Simulation summary

a-SiO2 slab with 4.1 surface OH per nm², reaction O-H* + Ru(EtCp)2 → O-Ru(EtCp)* + EtCpH (Ru(EtCp)2 = bis(ethylcyclopentadienyl)ruthenium) at a full inhibitor layer of acetic acid (bound by AcOH + OH* → C2H3O2* + H2O; 3.4 per nm²), less one molecule per cell,, in-plane cell area 1.45 nm², pressure of the gas 10 Pa by transition-state theory on rev-vdW-DF2//r²SCAN+rVV10 (remark: not checked against measurements; one patch of a glass that a learned potential made; the slab has a lower form; with estimated vibrations) -> activation energy for reaction out of the adsorbed state from the Arrhenius equation at 250 °C 1.92 eV, log10 of the surface reaction rate constant relative to the adsorbed state, k in s⁻¹, T = 250 °C -7.4, log k_b (base 10, backward reaction, s⁻¹) at 250 °C 6.1, −k_B d ln k_des/d(1/T) of the gaseous product at 250 °C 1.12 eV, log10 of the desorption rate constant of the gaseous product in s⁻¹ at 250 °C 7.0, log10 of the fraction of impinging molecules that react at 250 °C -20.1
W (110), bare, reaction MoCl5 → MoCl4* + Cl* at a full inhibitor layer of (dimethylamino)dimethyl(octyl)silane (bound by SiMe2(nOct)(NMe2) → SiC11H26N* + CH3*; 1.3 per nm²), less one molecule per cell,, in-plane cell area 1.48 nm², pressure of the gas 10 Pa by transition-state theory on r²SCAN+rVV10 (remark: not checked against measurements; from a constrained structure, not a true saddle; other bonds change too; the inhibitors move aside, over an unknown barrier; with estimated vibrations) -> activation energy for reaction out of the adsorbed state from the Arrhenius equation at 400 °C 0.52 eV, log10 of the forward prefactor in s⁻¹ at 400 °C, with the adsorbed state as the initial state 13.2, log10 of the surface reaction rate constant relative to the adsorbed state, k in s⁻¹, T = 400 °C 9.3, log k_b (base 10, backward reaction, s⁻¹) at 400 °C 7.5, log10(forward TOF / s⁻¹) at 400 °C, without the back reaction 4.1